Simulation summary

r2SCAN predicts that NaLaNb4O12 (space group P2) has a crystallographic density Dx of 5.00 g/cc, a signed distance to the hull of all other phases (positive above) of 13 meV/atom and a cohesive energy of 6.63 eV atom⁻¹.
r2SCAN+rVV10 predicts that Cs2LiInBi2 (space group Ibam) has a crystallographic density Dx of 5.85 g/cc and a cohesive energy of 2.40 eV atom⁻¹.